{"compound": "gaseous SbCl2(OEt)", "system": "name: dichloro(ethoxo)antimony", "method": "ωB97M-V//ωB97X-D3(BJ)", "Cl 3p share of the orbital emptied by vertical ionization [%]": 42, "Sb 5p share of the orbital emptied by vertical ionization [%]": 25, "Sb 5s share of the orbital emptied by vertical ionization [%]": 18, "O 2p share of the orbital emptied by vertical ionization [%]": 8, "root-mean-square radius of the orbital emptied by vertical ionization [Å]": 2.2}
{"compound": "gaseous CHF2Cl", "system": "name: chlorodifluoromethane", "method": "ωB97M-V//ωB97X-D3(BJ)", "Cl 3p share of the orbital emptied by vertical ionization [%]": 90, "H 1s share of the orbital emptied by vertical ionization [%]": 4, "root-mean-square radius of the orbital emptied by vertical ionization [Å]": 1.3}
{"compound": "gaseous TaF3Cl2", "system": "name: dichlorotrifluorotantalum", "method": "ωB97M-V//ωB97X-D3(BJ)", "Cl 3p share of the orbital emptied by vertical ionization [%]": 85, "F 2p share of the orbital emptied by vertical ionization [%]": 13, "root-mean-square radius of the orbital emptied by vertical ionization [Å]": 1.5}
{"compound": "gaseous NbOCl3", "system": "name: trichlorooxoniobium", "method": "ωB97M-V//ωB97X-D3(BJ)", "Cl 3p share of the orbital emptied by vertical ionization [%]": 69, "O 2p share of the orbital emptied by vertical ionization [%]": 29, "root-mean-square radius of the orbital emptied by vertical ionization [Å]": 2.0}
{"compound": "gaseous SnCl2(thf)", "system": "name: dichloro(tetrahydrofuran)tin", "method": "ωB97M-V//ωB97X-D3(BJ)", "Cl 3p share of the orbital emptied by vertical ionization [%]": 42, "Sn 5s share of the orbital emptied by vertical ionization [%]": 31, "Sn 5p share of the orbital emptied by vertical ionization [%]": 22, "root-mean-square radius of the orbital emptied by vertical ionization [Å]": 2.1}
{"compound": "gaseous TiCl3(OMe)", "system": "name: trichloro(methoxo)titanium", "method": "ωB97M-V//ωB97X-D3(BJ)", "Cl 3p share of the orbital emptied by vertical ionization [%]": 100, "root-mean-square radius of the orbital emptied by vertical ionization [Å]": 2.3}
{"compound": "gaseous PCl2(OSiMe3)", "system": "name: dichloro(trimethylsiloxy)phosphine", "method": "ωB97M-V//ωB97X-D3(BJ)", "Cl 3p share of the orbital emptied by vertical ionization [%]": 40, "P 3p share of the orbital emptied by vertical ionization [%]": 28, "P 3s share of the orbital emptied by vertical ionization [%]": 19, "O 2p share of the orbital emptied by vertical ionization [%]": 8, "root-mean-square radius of the orbital emptied by vertical ionization [Å]": 1.9}
{"compound": "gaseous GeMe3(SiCl3)", "system": "name: trimethyl(trichlorosilyl)germane", "method": "ωB97M-V//ωB97X-D3(BJ)", "Cl 3p share of the orbital emptied by vertical ionization [%]": 34, "Ge 4p share of the orbital emptied by vertical ionization [%]": 24, "C 2p share of the orbital emptied by vertical ionization [%]": 13, "Si 3p share of the orbital emptied by vertical ionization [%]": 12, "Si 3s share of the orbital emptied by vertical ionization [%]": 6, "H 1s share of the orbital emptied by vertical ionization [%]": 5}
{"compound": "gaseous Si3Cl8", "system": "name: octachlorotrisilane", "method": "ωB97M-V//ωB97X-D3(BJ)", "Cl 3p share of the orbital emptied by vertical ionization [%]": 56, "Si 3p share of the orbital emptied by vertical ionization [%]": 30, "Si 3s share of the orbital emptied by vertical ionization [%]": 7, "share of the orbital emptied by vertical ionization that lies outside the free atoms' occupied shells [%]": 6, "root-mean-square radius of the orbital emptied by vertical ionization [Å]": 2.6}
{"compound": "gaseous ZnCl2(C2H4)", "system": "name: dichloro(ethylene)zinc", "method": "ωB97M-V//ωB97X-D3(BJ)", "Cl 3p share of the orbital emptied by vertical ionization [%]": 60, "C 2p share of the orbital emptied by vertical ionization [%]": 34, "root-mean-square radius of the orbital emptied by vertical ionization [Å]": 2.4}
{"compound": "gaseous YCl3(NCMe)", "system": "name: (acetonitrile)trichloroyttrium", "method": "ωB97M-V//ωB97X-D3(BJ)", "Cl 3p share of the orbital emptied by vertical ionization [%]": 100, "root-mean-square radius of the orbital emptied by vertical ionization [Å]": 2.6}
{"compound": "gaseous PdCl2", "system": "name: palladium dichloride", "method": "ωB97M-V//ωB97X-D3(BJ)", "Cl 3p share of the orbital emptied by vertical ionization [%]": 72, "Pd 4d share of the orbital emptied by vertical ionization [%]": 27, "root-mean-square radius of the orbital emptied by vertical ionization [Å]": 2.1}
{"compound": "gaseous TiCl3(OCH2CF3)", "system": "name: trichloro(2,2,2-trifluoroethoxo)titanium", "method": "ωB97M-V//ωB97X-D3(BJ)", "Cl 3p share of the orbital emptied by vertical ionization [%]": 100, "root-mean-square radius of the orbital emptied by vertical ionization [Å]": 2.3}
{"compound": "gaseous AgCl(CNMe)", "system": "name: chloro(methyl isocyanide)silver", "method": "ωB97M-V//ωB97X-D3(BJ)", "Cl 3p share of the orbital emptied by vertical ionization [%]": 90, "Ag 4d share of the orbital emptied by vertical ionization [%]": 8, "root-mean-square radius of the orbital emptied by vertical ionization [Å]": 1.4}
{"compound": "gaseous ClNO", "system": "name: nitrosyl chloride", "method": "ωB97M-V//ωB97X-D3(BJ)", "Cl 3p share of the orbital emptied by vertical ionization [%]": 49, "O 2p share of the orbital emptied by vertical ionization [%]": 27, "N 2p share of the orbital emptied by vertical ionization [%]": 16, "N 2s share of the orbital emptied by vertical ionization [%]": 7, "root-mean-square radius of the orbital emptied by vertical ionization [Å]": 1.6}
{"compound": "gaseous AgCl(PMe3)", "system": "name: chloro(trimethylphosphine)silver", "method": "ωB97M-V//ωB97X-D3(BJ)", "Cl 3p share of the orbital emptied by vertical ionization [%]": 90, "Ag 4d share of the orbital emptied by vertical ionization [%]": 8, "root-mean-square radius of the orbital emptied by vertical ionization [Å]": 1.4}